crystal; space group; system; theory; volume change [%]
Nb3Si2; P4/mbm; at 10 GPa; r²SCAN; -4.394
Sn4Pb4SeTe7; #160; under 6 GPa pressure; r²SCAN; -10.08
BiInKCs; #160; under 1 GPa pressure; HSE; -8.270
ordered GaSe0.75S0.25; #186; under 4.5 GPa pressure; HSE06+D3; -9.525